crystal & space group & system & functional & remark & result & lab value \\
\hline
Ru4Ge3Si3 & C2, monoclinic & Si_Ru (q = 0) defect (site 3 of 5), relative to the pure elements, supercell of 40 atoms & hybrid DFT (HSE06) & doubtful: it includes the strain energy of another functional's geometry & defect formation energy 4.20 eV & - \\
tistarite (dititanium trioxide) & - & - & vdW-DF3-opt2 & - & density of states within about 0.4 eV of the Fermi level 0.582 states/eV per atom & - \\
GeS & - & neutral Ge vacancy in a sheet, 32-atom cell & HISS & - & computed widest gap near the Fermi level 2.082 eV; computed gap between filled and empty levels 2.082 eV & - \\
Cs2Tl3Cl5 (cesium thallium chloride) & C2/m, monoclinic & (100) slab, 13.3 Å thick film & hybrid DFT (HSE06) & - & computed smallest direct gap 4.068 eV & - \\
Ag2HgGeS3Se & Cm, monoclinic & - & DFT-PBEsol & without LO-TO splitting & top optical phonon 358 cm-1 & - \\
CaZrO3 (calcium zirconium trioxide) & R-3, rhombohedral & - & DFT (LDA) & doubtful: it includes the strain energy of another functional's geometry & energy of formation -3.70 eV/atom & CaZrO3 (Pnma): formation enthalpy = -1765.2 kJ/mol (298 K) \\
SnSi3 (tin silicide) & Pm, monoclinic & V_Si (q = 0) defect (site 9 of 9), 24-atom simulation cell & DFT (r2SCAN) & - & mean outward shift of the defect site's first shell of neighbours -0.454 Å; largest shift of a host atom 2.256 Å & - \\
U-Au-Sn compound U3Au3Sn4 & I-43d, cubic & V_Sn (q = 0) defect, 40-atom simulation cell & DFT-PBEsol & not the ground state & density of states within about 0.4 eV of the Fermi level 2.248 states/eV per atom; spin polarisation near the Fermi level 75.07 %; net spin moment of the cell 22.75 μB; largest spin moment on one atom 1.890 μB & - \\
Ti-Mn-Fe compound Ti5Mn4Fe & P4/mmm, tetragonal & (101) slab, 5.8 Å thick film & DFT-PBEsol & doubtful & net moment 0.57 μB/atom & - \\
Ti6AlSn & P-3m1 & - & hybrid DFT (HSE06) & - & density of states within about 0.4 eV of the Fermi level 0.609 states/eV per atom & - \\
UReB4 & Cmmm & - & LDA+SOC & - & density of states within about 0.4 eV of the Fermi level 0.669 states/eV per atom & - \\
Li3PS3O & Cm, monoclinic & - & DFT-PBEsol & - & density 2.036 g/cm³; mean distance to the nearest neighbour 1.901 Å; lattice constant a 7.836 Å; lattice constant b 7.860 Å; lattice constant c 5.794 Å; β of the conventional cell 131.4 ° & - \\
Ca-Pd-Au compound CaPd3Au2 & R-3m, rhombohedral & (0001) slab, 21.0 Å thick film & DFT (r2SCAN) & - & work function 3.67 eV & - \\
La6Ag2Zn & P-3m1 & (10-10) surface, 14.1 Å film & r²SCAN+rVV10 & doubtful & density of states within about 0.2 eV of the Fermi level 1.036 states/eV per atom & - \\
Zr-Cu-Ga compound ZrCuGa & Imm2, orthorhombic & Cu_Zr (q = 0) defect (site 2 of 2), relative to the pure elements, supercell of 24 atoms & MS-B86bl & doubtful: it includes the strain energy of another functional's geometry & defect formation energy 2.24 eV & - \\
SrCuGe & I41md & (100) surface, 8.6 Å film & DFT-PBEsol & - & surface energy 1.00 J/m2 & - \\
ZrTeHI & R3m, rhombohedral & two-dimensional (2D) nanosheet, 2 layers thick & DFT (LDA) & doubtful & ionization energy 3.53 eV & - \\
Pt (platinum) & - & Pb_Pt defect, on 1 of 27 sublattice sites & AM05 & doubtful: it includes the strain energy of another functional's geometry & substitution energy 0.45 eV & - \\
Hf-Ta-Mo compound HfTa5Mo4 & P4/mmm, tetragonal & - & MS-B86bl & doubtful: it includes the strain energy of another functional's geometry & energy of formation -0.12 eV/atom & - \\
Ta3Al2C (tantalum aluminum carbide) & P4_132, cubic & - & AM05 & doubtful: it includes the strain energy of another functional's geometry & energy of formation -0.48 eV/atom & - \\
YLuTa2O8 (yttrium lutetium tantalum oxide) & I-4, tetragonal & - & TASK & - & computed band gap 5.49 eV & - \\
Fe-Pt-Ni compound Fe3PtNi2 & P4/mmm, tetragonal & (110) slab, 7.3 Å thick film & hybrid DFT (HSE06) & doubtful: it includes the strain energy of another functional's geometry & surface energy 2.09 J/m2 & - \\
LaRu2GeN & Cmcm, orthorhombic & - & DFT (r2SCAN) & - & lattice constant a 3.958 Å; lattice constant b 11.32 Å; lattice constant c 7.270 Å & - \\
(010)-oriented Ga5AlN3Sb3 surface & Cm, monoclinic & 5.6 Å thick film & DFT (r2SCAN) & - & ionization energy 5.16 eV & - \\
Ta-Nb-Mo compound TaNb6Mo2 & C2/m, monoclinic & (100) slab, 9.7 Å thick film & MS1 & - & work function 3.71 eV & - \\
Ca-Mg-Sn compound CaMg5Sn6 & C2/m, monoclinic & (010) slab, 21.5 Å thick film & rev-vdW-DF2 & - & work function 4.05 eV & - \\
Zr2WGe2 & P4/mbm & (100) surface, 6.8 Å film & hybrid DFT (HSE06) & - & computed band gap 0.00 eV & - \\
TiRuO3 (titanium ruthenium oxide) & R-3, rhombohedral & Ti_Ru (q = 0) defect, 40-atom simulation cell & OFR2 & - & computed widest gap near the Fermi level 0.451 eV; computed gap between filled and empty levels 0.000 eV & - \\
BaVNiP2 & I-4m2 & (100) surface, 5.8 Å film & hybrid DFT (HSE06) & - & density of states within about 0.2 eV of the Fermi level 0.166 states/eV per atom; spin polarisation near the Fermi level -8.26 %; largest spin moment on one atom 1.971 μB & - \\
Sc-Ru-Zn-Ga compound Sc4Ru2ZnGa & R-3m, rhombohedral & - & DFT-PBEsol & - & lowest optical phonon at the zone centre (negative if imaginary) 79.50 cm⁻¹ & - \\
Ba3SrSnS5 & Cm & - & DFT (r2SCAN) & - & density 4.218 g/cm³; mean distance to the nearest neighbour 2.965 Å; lattice constant a 13.90 Å; lattice constant b 6.246 Å; lattice constant c 9.905 Å; β of the conventional cell 134.5 ° & - \\
Fe4ZnGa & C2/m & (110) surface, 10.5 Å film & SevenNet-0 (machine-learned potential) & - & surface energy 2.07 J/m2 & - \\